2H-CuAlO2 (space group P63/mmc), Pd substituting for Al, 1 in 8; DFT-r2SCAN; lattice constant a: 2.884 Å; lattice constant c: 11.34 Å; mean distance from the doped site to its 6 nearest neighbours: 2.063 Å; change in volume per atom: 3.144 %
Y2CoNi3As4 (space group C222), Fe substituting for Ni (5-fold site), 1 in 9; DFT-r2SCAN (remark: doubtful); lattice constant a: 5.798 Å; lattice constant b: 5.789 Å; lattice constant c: 9.466 Å; mean distance from the doped site to its 5 nearest neighbours: 2.315 Å; change in volume per atom: -0.136 %
ScZr2Fe (space group P4mm); DFT-r2SCAN; lattice constant a: 3.179 Å; lattice constant c: 7.749 Å
In3Pd2Y3 (space group P31m, no. 157); DFT-r2SCAN; lattice constant a: 7.640 Å; lattice constant c: 3.699 Å